FeB-type MnB by DFT (r2SCAN) → imaginary dielectric function ε2 (interband only) at 0.5 eV 45, imaginary dielectric function ε2 (interband only) at 0.75 eV 38, imaginary dielectric function ε2 (interband only) at 1 eV 40, imaginary dielectric function ε2 (interband only) at 1.25 eV 38, imaginary dielectric function ε2 (interband only) at 1.5 eV 35, imaginary dielectric function ε2 (interband only) at 2 eV 26
tetragonal TiNbGe2Sb2 (space group P4mm) by DFT (r2SCAN) → imaginary dielectric function ε2 (interband only) at 0.5 eV 20, imaginary dielectric function ε2 (interband only) at 0.75 eV 20, imaginary dielectric function ε2 (interband only) at 1 eV 18, imaginary dielectric function ε2 (interband only) at 1.25 eV 12, imaginary dielectric function ε2 (interband only) at 1.5 eV 14, imaginary dielectric function ε2 (interband only) at 2 eV 21
trigonal Rh2Ga3 (space group P-3m1) by DFT (r2SCAN) → imaginary dielectric function ε2 (interband only) at 3 eV 8.4, imaginary dielectric function ε2 (interband only) at 5 eV 7.1
monoclinic La6GeAs5 (space group C2/m) by r2SCAN+rVV10 → imaginary dielectric function ε2 (interband only) at 3 eV 8.1, imaginary dielectric function ε2 (interband only) at 5 eV 7.6
cubic NpNi2 (space group Fd-3m) by DFT (r2SCAN) → imaginary dielectric function ε2 (interband only) at 0.5 eV 68, imaginary dielectric function ε2 (interband only) at 0.75 eV 65, imaginary dielectric function ε2 (interband only) at 1 eV 63, imaginary dielectric function ε2 (interband only) at 1.25 eV 56, imaginary dielectric function ε2 (interband only) at 1.5 eV 43, imaginary dielectric function ε2 (interband only) at 2 eV 26
rhombohedral La3YSc3Se8 (space group R-3m) by r2SCAN+rVV10 → imaginary dielectric function ε2 (interband only) at 0.5 eV 23, imaginary dielectric function ε2 (interband only) at 0.75 eV 11, imaginary dielectric function ε2 (interband only) at 1 eV 4.2, imaginary dielectric function ε2 (interband only) at 1.25 eV 2.4, imaginary dielectric function ε2 (interband only) at 1.5 eV 1.9, imaginary dielectric function ε2 (interband only) at 2 eV 1.9
tetragonal NbMnGa2 (space group P4/mmm) by DFT (r2SCAN) → imaginary dielectric function ε2 (interband only) at 0.5 eV 35, imaginary dielectric function ε2 (interband only) at 0.75 eV 36, imaginary dielectric function ε2 (interband only) at 1 eV 33, imaginary dielectric function ε2 (interband only) at 1.25 eV 39, imaginary dielectric function ε2 (interband only) at 1.5 eV 31, imaginary dielectric function ε2 (interband only) at 2 eV 21
Mn4Co3Rh (space group I4/mmm) by DFT (r2SCAN) → imaginary dielectric function ε2 (interband only) at 0.5 eV 62, imaginary dielectric function ε2 (interband only) at 0.75 eV 28, imaginary dielectric function ε2 (interband only) at 1 eV 20, imaginary dielectric function ε2 (interband only) at 1.25 eV 15, imaginary dielectric function ε2 (interband only) at 1.5 eV 11, imaginary dielectric function ε2 (interband only) at 2 eV 17
Zr2Ir3Ge (space group R-3m) by DFT (r2SCAN) → imaginary dielectric function ε2 (interband only) at 3 eV 16, imaginary dielectric function ε2 (interband only) at 5 eV 9.9
tetragonal Mg3Rh5B2 (space group P4/mbm) by DFT (r2SCAN) → imaginary dielectric function ε2 (interband only) at 0.5 eV 49, imaginary dielectric function ε2 (interband only) at 0.75 eV 42, imaginary dielectric function ε2 (interband only) at 1 eV 27, imaginary dielectric function ε2 (interband only) at 1.25 eV 18, imaginary dielectric function ε2 (interband only) at 1.5 eV 17, imaginary dielectric function ε2 (interband only) at 2 eV 14
rhombohedral Bi3Sb (space group R3m) by r2SCAN+rVV10 → imaginary dielectric function ε2 (interband only) at 3 eV 8.5, imaginary dielectric function ε2 (interband only) at 5 eV 3.2
trigonal Pd6S (space group P-31c) by DFT (r2SCAN) → imaginary dielectric function ε2 (interband only) at 0.5 eV 65, imaginary dielectric function ε2 (interband only) at 0.75 eV 47, imaginary dielectric function ε2 (interband only) at 1 eV 44, imaginary dielectric function ε2 (interband only) at 1.25 eV 39, imaginary dielectric function ε2 (interband only) at 1.5 eV 28, imaginary dielectric function ε2 (interband only) at 2 eV 20
orthorhombic CaPdGa2Al (space group Imm2) by DFT (r2SCAN) → imaginary dielectric function ε2 (interband only) at 3 eV 11, imaginary dielectric function ε2 (interband only) at 5 eV 5.7
orthorhombic CaLaRhGa (space group Amm2) by DFT (r2SCAN) → imaginary dielectric function ε2 (interband only) at 3 eV 10, imaginary dielectric function ε2 (interband only) at 5 eV 4.4
rhombohedral Sc8P3NSe3 (space group R-3m) by DFT (r2SCAN) → imaginary dielectric function ε2 (interband only) at 0.5 eV 33, imaginary dielectric function ε2 (interband only) at 0.75 eV 9.0, imaginary dielectric function ε2 (interband only) at 1 eV 13, imaginary dielectric function ε2 (interband only) at 1.25 eV 11, imaginary dielectric function ε2 (interband only) at 1.5 eV 8.5, imaginary dielectric function ε2 (interband only) at 2 eV 6.6
tetragonal ordered RbAlSn0.5Si0.5 (space group P4mm) by DFT (r2SCAN) → imaginary dielectric function ε2 (interband only) at 0.5 eV 1.4, imaginary dielectric function ε2 (interband only) at 0.75 eV 2.9, imaginary dielectric function ε2 (interband only) at 1 eV 4.1, imaginary dielectric function ε2 (interband only) at 1.25 eV 5.6, imaginary dielectric function ε2 (interband only) at 1.5 eV 6.0, imaginary dielectric function ε2 (interband only) at 2 eV 7.5